DFT results

According to hybrid DFT (HSE06), Y2Si3 [Imm2, No. 44] has a volume of 21.3 Å3/atom.
According to DFT (r2SCAN), ZnAl2HfN4 [I-42m, No. 121] has an electron effective mass of 0.49 m₀.
According to DFT (r2SCAN), AgBiSCl2 [Cmcm, No. 63] has a bulk modulus B of 43 GPa.
According to DFT-PBEsol, Hf2MoFe [Fm-3m, No. 225] has a volume of 16.3 Å3/atom.
At the optB88-vdW level, Fr4ClBr3 [Pm-3m] shows a volume of 48.6 Å3/atom.
At the r2SCAN+rVV10 level, WOF3 [Cmcm, No. 63] (biaxial ε∥ = +0.8%, (100) plane) (remark: doubtful: two programs disagree under rVV10) shows a unit-cell parameter a of 8.109 Å.
At the DFT-PBEsol level, NaBrF2 [P6_3/mmc, No. 194] (P = 4 GPa) (remark: without LO-TO splitting) shows a highest phonon wavenumber at q = 0 (without LO–TO splitting) of 551 1/cm.
At the WC level, CdZn3SeTe3 [R3m, No. 160] shows an electron effective mass of 0.08 m₀.